1. amorphous InGaZnO4 of low density (5.24 g/cm³), O atom (bonded to 1 In and 2 Zn; 3.96 Å from the defect) at interstitial H (charge -1; as a hydroxyl; nearest metals Zn at 2.4 Å, Zn at 2.5 Å, Zn at 2.6 Å, In at 3.1 Å and Ga at 3.3 Å): HSE06 on r2SCAN geometries (remark: such values missed their lab check; a learned potential made the glass; metals trap two of the electrons, and in HSE06 such forms are almost never as stable as charge +1; includes a lasting rearrangement of the glass) C_Q(¹⁷O) 5.17 MHz